Crystal, Case, Functional, Remark, Result
adsorbed HCOOH on Mo(110) with preadsorbed I at 5.3 atoms/nm², supercell area of 1.12 nm², RPBE//rev-vdW-DF2, the same calculation in rev-vdW-DF2 missed its lab check on clean surfaces, adsorption energy (negative if bound) 0.47 eV; change in adsorption energy from the clean surface (positive if weaker) 1.14 eV
NF3* on bixbyite Y2O3(111) fluorinated with 3.1 bridging F per nm², 0.52 intact molecules per nm², ωB97M-V//r²SCAN+rVV10, "not checked against measurements; at best metastable, as a reacted form is lower in r2SCAN+rVV10", adsorption energy (negative if bound) -0.44 eV